Hg6Ge3S11 (space group #1) was studied in r2SCAN, where its density equals 5.80 g/cm³, its energy above competing phases equals 54 meV/atom and its cohesive energy equals 2.59 eV/atom.
thortveitite (scandium pyrosilicate) was studied in r2SCAN, where its density equals 3.39 g/cm³, its energy above competing phases equals -31 meV/atom and its cohesive energy equals 6.83 eV/atom. Experimentally, it has a density of 3.3 g/cm³ (thortveitite).
La2Si2O7 (space group C2/m) was studied in r2SCAN, where its density equals 4.58 g/cm³, its energy above competing phases equals 62 meV/atom and its cohesive energy equals 6.80 eV/atom. In the lab, La2Si2O7 (monoclinic, P21/c) shows a density of 4.85 g/cm³.
LuMn2O5(OH) (space group #8) was studied in r2SCAN, where its density equals 6.39 g/cm³, its energy above competing phases equals 3 meV/atom and its cohesive energy equals 5.38 eV/atom.
Within r2SCAN, NaMoF4 (space group #14) is found to have a density of 3.86 g/cm³, an energy above competing phases of 8 meV/atom and a cohesive energy of 4.45 eV/atom.
Mn2ReO6 (space group #136) was studied in r²SCAN+rVV10, where its density equals 7.02 g/cm³, its energy above competing phases equals 14 meV/atom, its cohesive energy equals 5.51 eV/atom and its states at Fermi level equals 0.19 per eV per atom.
Within r2SCAN, NaBS2O8 (space group #82) is found to have a density of 2.73 g/cm³, an energy above competing phases of 35 meV/atom and a cohesive energy of 4.72 eV/atom.
KFeCl3 (space group Pnma) was studied in r²SCAN+U, where its density equals 2.80 g/cm³ and its energy above competing phases equals -27 meV/atom.
Within r2SCAN, Lu2NiPb2 (space group #12) is found to have a density of 11.81 g/cm³, an energy above competing phases of 48 meV/atom, a cohesive energy of 4.21 eV/atom and a states at Fermi level of 0.57 per eV per atom.
Cs4Mo2O7(O2) (space group #1) was studied in r²SCAN+U, where its density equals 4.28 g/cm³ and its energy above competing phases equals 42 meV/atom.
LaAsSe (space group #62) was studied in r²SCAN+rVV10, where its density equals 6.36 g/cm³, its cohesive energy equals 5.13 eV/atom and its states at Fermi level equals 0.004 per eV per atom.
Within PBE, Sc2RuIn (space group #123) is found to have a density of 6.46 g/cm³, an energy above competing phases of -98 meV/atom, a cohesive energy of 4.90 eV/atom and a states at Fermi level of 0.36 per eV per atom.
TaCo2IrH (space group #123) was studied in r2SCAN, where its density equals 15.24 g/cm³, its energy above competing phases equals 67 meV/atom, its cohesive energy equals 5.59 eV/atom and its states at Fermi level equals 0.22 per eV per atom.
Within r²SCAN+D4, mercuric selenide (HgSe) (space group #62) is found to have a density of 8.37 g/cm³ and an energy above competing phases of 35 meV/atom. In the lab, HgSe (tiemannite, F-43m) shows a density of 8.266 g/cm³.
LaGe3 (space group #194) (without spin polarization) was studied in PBE, where its density equals 6.67 g/cm³, its cohesive energy equals 4.35 eV/atom and its states at Fermi level equals 0.45 per eV per atom.
Within r²SCAN+U+rVV10, FeWO4Br (space group Imm2) is found to have a density of 4.97 g/cm³ and an energy above competing phases of 76 meV/atom.
Pd2RhTe2 (space group Cmcm) (no spin) was studied in r2SCAN, where its density equals 9.82 g/cm³, its cohesive energy equals 3.92 eV/atom and its states at Fermi level equals 0.614 per eV per atom.
K3O(N3) (space group #123) was studied in r²SCAN+rVV10, where its density equals 2.00 g/cm³, its energy above competing phases equals 77 meV/atom and its cohesive energy equals 3.44 eV/atom.
Within PBE, RhPt4Ga3 (space group #55) is found to have a density of 15.09 g/cm³, an energy above competing phases of 2 meV/atom, a cohesive energy of 5.03 eV/atom and a states at Fermi level of 0.25 per eV per atom.
Within vdW-DF-cx, PbSbO2I (space group Cmcm) is found to have a density of 7.57 g/cm³ and an energy above competing phases of -62 meV/atom.
Within r²SCAN+rVV10, DyBi2O4Cl (space group P4/mmm) is found to have a density of 8.59 g/cm³ and an energy above competing phases of -87 meV/atom.
sodium trifluoromanganate (NaMnF3) (space group #140) was studied in r²SCAN+U, where its density equals 3.37 g/cm³ and its energy above competing phases equals 49 meV/atom. In experiments on NaMnF3 (Pnma), the density is 3.492 g/cm³ (X-ray density).
Within r2SCAN, MnIr2B3 (space group P-62m) is found to have a density of 13.24 g/cm³, an energy above competing phases of 135 meV/atom, a cohesive energy of 6.20 eV/atom and a states at Fermi level of 0.27 per eV per atom.
Within r²SCAN+U, V4NF5 (space group #5) is found to have a density of 4.26 g/cm³ and an energy above competing phases of 334 meV/atom.
HfTa2Ni2Si3 (space group #63) was studied in PBE, where its density equals 10.68 g/cm³, its cohesive energy equals 6.46 eV/atom and its states at Fermi level equals 0.45 per eV per atom.
Within r²SCAN+rVV10, Zr2Br3Cl3 (space group P-62m) is found to have a density of 3.80 g/cm³ and an energy above competing phases of 1 meV/atom.
Within r2SCAN, MoNiP8 (space group #163) is found to have a density of 4.53 g/cm³, an energy above competing phases of 17 meV/atom, a cohesive energy of 4.05 eV/atom and a states at Fermi level of 0.14 per eV per atom.
Ti6Sn2N (space group #164) was studied in PBEsol, where its density equals 6.32 g/cm³ and its states at Fermi level equals 1.01 per eV per atom.
Within r2SCAN, AcCoO3 (space group #221) is found to have a density of 9.35 g/cm³, a cohesive energy of 5.90 eV/atom and a states at Fermi level of 0.057 per eV per atom.
Within r2SCAN, MgMnPt (space group #62) is found to have a density of 9.45 g/cm³, a cohesive energy of 4.14 eV/atom and a states at Fermi level of 0.434 per eV per atom.
Within r²SCAN+rVV10, CsAgS3 (space group C2/c) is found to have a density of 4.12 g/cm³ and a cohesive energy of 3.19 eV/atom.
NiTi4S8 (space group #12) was studied in r2SCAN, where its density equals 3.67 g/cm³, its energy above competing phases equals -2 meV/atom and its cohesive energy equals 5.04 eV/atom.